H* on clean TiN(100), coverage of 0.86 nm⁻² by RPBE => closest bonding distance of adsorbate H to surface Ti 1.78 angstrom
SiH4 adsorbed on a bare TiSi2 (C54) (001) slab, coverage 0.64 × 10¹⁴ cm⁻², molecular state by RPBE (remark: the thin slab distorts; the surface is metastable, as it has a lower form) => closest bonding distance of adsorbate H to surface Ti 1.87 angstrom